Compound; Symmetry; Case; Method; Remark; Work function φ [eV]
YAu2In; -; (11-20)-cut slab, thickness t ≈ 9 Å (ordered-cell indices), Pt substitution at the outermost Au sites; BEEF-vdW; -; 4.1
Ti4Mo3; Cm; (010) surface, 7.9 Å film; r2SCAN+SOC; -; 3.5
CuAl3; R-3m; (11-20) face, 5.6 Å thin film; optB86b-vdW; -; 4.4
ZrAuAl2; -; (001)-cut slab, thickness t ≈ 13 Å (ordered-cell indices), Sn substitution at the outermost Al sites; PBEsol; -; 4.5
PdPtGe; P3m1; (11-20) face, 4.1 Å thin film; LDA; -; 5.1
MgYAuCu; -; (110)-cut slab, ~7 Å thick; PBEsol; -; 3.4
Ta5Nb2; -; (101)-cut slab, film thickness ~10 Å, {710}-oriented with respect to the parent cubic axes, V in place of the outermost Ta; PBEsol; -; 3.7
Nb5S4; I4/m; (101) face, 12.5 Å thin film; MS-B86bl; -; 3.5
Sc2Co3Al; P63/mmc; (10-10) surface, 4.3 Å film; HSE06; doubtful; 3.4
NiCuAl3; -; (11-20) film, about 8 Å thick, with Mg for the outermost Al; HSE06; -; 3.4
AuAg; P-3m1; (10-11) face, 9.6 Å thin film; r²SCAN; -; 4.7
V6Mo2Mn; C2/m; (001) face, 18.9 Å thin film; r²SCAN; -; 3.6
Au3Ag5; I-4m2; (100) face, 6.1 Å thin film; HSE06; -; 4.4
PtCu2; P-3m1; (11-20) face, 4.0 Å thin film; EV93; -; 4.2
TiCoAl2; R-3m; (11-20) face, 4.1 Å thin film; HSE06; -; 4.0
LaAg3Al; I4mm; (100) face, 8.6 Å thin film; r2SCAN+SOC; -; 3.6
Ca2Cu2Ga; -; (100)-cut slab, ca. 8 Å thick, outermost calcium exchanged for cadmium; r²SCAN; -; 4.4
ZrW4Mo5; P4/mmm; (110) surface, 4.5 Å film; PBEsol; -; 4.5
Co2PtNi3Al6; P2/m; (100) face, 12.2 Å thin film; AM05; doubtful; 4.6
CoAl6Ge2; P-62m; (10-10) face, 23.0 Å thin film; HISS; -; 3.9
La3Te2S; P-3m1; (11-20) face, 8.6 Å thin film; HSE12s; -; 2.7
CaIr2In7; I4/mmm; (100) face, 6.8 Å thin film; HSE06; -; 4.0
Ti2Ag; I4/mmm; (101) surface, 5.6 Å film; PBEsol; -; 3.6
Ti4CSb2; -; (001)-cut slab, thickness t ≈ 14 Å (ordered-cell indices), Hf substitution at the outermost Ti sites; optB88-vdW; -; 3.7
Ti3MoPt; Cmcm; (001) face, 4.4 Å thin film; PBEsol; -; 4.3
BaIr2Sn2; I4/mmm; (101) face, 4.2 Å thin film; r²SCAN; -; 4.2
HfZrCoNi; Amm2; (110) surface, 7.6 Å film; mBEEF; -; 4.0
Sc5C; R-3m; (11-20) face, 4.9 Å thin film; r²SCAN; -; 3.2
HfZr2NbN4; R-3m; (11-20) surface, 8.0 Å film; PBEsol; -; 3.3
BaCuSn3; I4mm; (100) face, 4.9 Å thin film; r²SCAN; -; 3.9
Ta2Mo; C2/m; (100) surface, 16.0 Å film; HSEsol; -; 4.0
ScTiSi; P4/nmm; (001) face, 21.5 Å thin film; vdW-DF-cx; -; 2.6